DFT results

When a Br atom (in Br3Si; bonded to Si, and to Ni of the surface) of reacted SiBr4 (split into Br3Si (on Ni and Si) and Br (on Si)) on bare NiSi(010), in the setting Pnma, whose b is the shortest axis (coverage 0.89 per nm²) is calculated with PBEsol ΔSCF on r2SCAN+rVV10 geometries (remark: its lab check passed, but had no case like this; the thin slab distorts; the surface is metastable, as it has a lower form; other products may be lower), the binding energy of the Br 3d5/2 photoemission line (zero at the Fermi level, calibrated using one measured line) is 69.68 eV.
We ran r2SCAN ΔSCF on r2SCAN+rVV10 geometries on a Br atom (bonded to Hf) of intact adsorbed HfBr4 on Ru(0001) surface with a 1/4 ML p(2×2) oxygen adlayer in hcp hollow sites (surface concentration Γ = 0.99 nm⁻²) (remark: its lab check passed, but had no case like this; partly dissociated, with a bond stretched by over 18%; a bond of the surface opens) and found that its binding energy of the Br 3d5/2 photoemission line (zero at the Fermi level, calibrated using one measured line) is 68.75 eV.
We ran PBEsol ΔSCF on r2SCAN+rVV10 geometries on a Br atom (no bond to the surface; accepting 2 H bonds from N) of reacted HBr (split into Br (with no bond to the surface) and H (on N)) on NH₂/H-terminated Si(100)-(2×1) (one of each per dimer, all NH₂ on the same side of the dimer row) (surface concentration Γ = 0.85 nm⁻²) (remark: its lab check passed, but had no case like this; other products may be lower) and found that its BE(Br 3d5/2) relative to E_vac of the surface prior to adsorption (single-line experimental calibration) is 71.59 eV.
We ran PBEsol ΔSCF on r2SCAN+rVV10 geometries on a Br atom (bonded to Al of the surface) of reacted SiBr4 (split into Br3Si (on Al and O) and Br (on Al)) on bare α-Al2O3(0001) (coverage 0.73 per nm²) (remark: its lab check passed, but had no case like this; other products may be lower) and found that its BE(Br 3d5/2) relative to E_vac of the surface prior to adsorption (single-line experimental calibration) is 73.20 eV.
When a Br atom (bonded to Al and 2 Ni of the surface; one of 2 alike) of reacted Br2 (split into 2 × Br (on Al and Ni)) on clean NiAl(110) (surface concentration Γ = 1.08 nm⁻²) is calculated with RPBE ΔSCF on r2SCAN+rVV10 geometries (remark: its lab check passed, but had no case like this; other products may be lower), the binding energy of the Br 3d5/2 photoemission line (zero at the Fermi level, calibrated using one measured line) is 69.34 eV.
We ran r2SCAN ΔSCF on r2SCAN+rVV10 geometries on a Br atom (in Br4Hf; bonded to Hf, and to W of the surface; one of 2 alike) of reacted HfBr4 (split into Br2Hf (on W) and 2 × Br (on W)) on clean W(110) (surface concentration Γ = 0.88 nm⁻²) (remark: its lab check passed, but had no case like this; other products may be lower) and found that its binding energy of the Br 3d5/2 photoemission line (zero at the Fermi level, calibrated using one measured line) is 69.45 eV.
We ran RPBE ΔSCF on r2SCAN+rVV10 geometries on a Br atom (bonded to Br, and to Ir of the surface) of intact adsorbed Br2 on Ir(111) with one fcc-bound O atom per four top-layer Ir atoms (2×2 periodicity) (surface concentration Γ = 0.98 nm⁻²) (remark: at best metastable, as a reacted form is lower) and found that its binding energy of the Br 3d5/2 photoemission line (zero at the Fermi level, calibrated using one measured line) is 68.91 eV.
When a Br atom (bonded to Hf) of intact adsorbed HfBr4 on Mo(110) surface with a 1/2 ML (2×1) oxygen overlayer in threefold sites (surface concentration Γ = 0.89 nm⁻²) is calculated with r2SCAN ΔSCF on r2SCAN+rVV10 geometries (remark: its lab check passed, but had no case like this; partly dissociated, with a bond stretched by over 18%), the binding energy of the Br 3d5/2 photoemission line (zero at the Fermi level, calibrated using one measured line) is 68.99 eV.
We ran r2SCAN ΔSCF on r2SCAN+rVV10 geometries on a Br atom (bonded to 3 Rh of the surface; one of 3 alike) of reacted SiBr4 (split into BrSi (on Rh) and 3 × Br (on Rh)) on bare Rh(111) (coverage 1.01 per nm²) (remark: its lab check passed, but had no case like this; other products may be lower) and found that its binding energy of the Br 3d5/2 photoemission line (zero at the Fermi level, calibrated using one measured line) is 69.02 eV.
We ran r2SCAN ΔSCF on r2SCAN+rVV10 geometries on a Br atom (bonded to Hf of the surface; accepting 2 H bonds from O) of reacted HBr (split into Br (on Hf) and H (on O)) on hydroxylated monoclinic HfO₂(1̄11) surface (2.3 terminal OH/nm², 2.3 bridging OH/nm²) (surface concentration Γ = 0.76 nm⁻²) (remark: its lab check passed, but had no case like this; other products may be lower) and found that its BE(Br 3d5/2) relative to E_vac of the surface prior to adsorption (single-line experimental calibration) is 73.75 eV.
When a Br atom (bonded to Sn; one of 4 alike) of gaseous tin tetrabromide (SnBr4) (isolated molecule) is calculated with RPBE ΔSCF on r2SCAN+rVV10 geometries, the Br 3d5/2 core ionization energy (vacuum-level reference, calibrated using one measured peak) is 76.15 eV and the chemical shift ΔEb of the bromine 3d5/2 binding energy relative to bromine bonded to hydrogen in HBr vapour is -1.21 eV.
When a Br atom (bonded to 2 Zn of the surface; accepting an H bond from O) of reacted HBr (split into Br (on Zn) and H (on O)) on hydroxylated wurtzite ZnO(0001) (5.6 bridging OH/nm²) (surface concentration Γ = 0.92 nm⁻²) is calculated with HSE06 ΔSCF on r2SCAN+rVV10 geometries (remark: its lab check passed, but had no case like this; the slab has an unscreened polarization field; the slab's own field lowers the top's lines by roughly 0.2 eV against the substrate's; other products may be lower), the BE(Br 3d5/2) relative to E_vac of the surface prior to adsorption (single-line experimental calibration) is 72.30 eV.
We ran PBEsol ΔSCF on r2SCAN+rVV10 geometries on a Br atom (bonded to Hf; accepting an H bond from O; one of 4 alike) of intact adsorbed HfBr4 on (111)-oriented TiN with O on every N site of the next growth layer and H attached to one of every three such O atoms (surface concentration Γ = 1.08 nm⁻²) (remark: its lab check passed, but had no case like this; an idealized termination) and found that its binding energy of the Br 3d5/2 photoemission line (zero at the Fermi level, calibrated using one measured line) is 68.99 eV.
We ran HSE06 ΔSCF on r2SCAN+rVV10 geometries on a Br atom (bonded to Hf; one of 4 alike) of intact adsorbed HfBr4 on dimerized (100) surface of Si₀.₅Ge₀.₅ with (2×1) periodicity and one hydrogen atom adsorbed on each dimer atom (surface concentration Γ = 0.82 nm⁻²) (remark: its lab check passed, but had no case like this; one random arrangement of the alloy) and found that its BE(Br 3d5/2) relative to E_vac of the surface prior to adsorption (single-line experimental calibration) is 74.41 eV.
We ran r2SCAN ΔSCF on r2SCAN+rVV10 geometries on a Br atom (bonded to H, and to Al of the surface) of intact adsorbed HBr on clean AlN(101̄0) (surface concentration Γ = 1.08 nm⁻²) (remark: its lab check passed, but had no case like this; at best metastable, as a reacted form is lower) and found that its BE(Br 3d5/2) relative to E_vac of the surface prior to adsorption (single-line experimental calibration) is 76.83 eV.